Formula	System	Method	Shortest distance from the central tellurium atom to a ligand nitrogen atom [Å]	Longest centre–ligand distance r_max(Te–N) [Å]	Angle between two Te–N bonds [deg]
gaseous Te(NHMe)(NEtMe)⁻	doublet, anion of: (ethylmethylamido)(methylamido)tellurium	ωB97X-D3(BJ)	2.195	2.238	153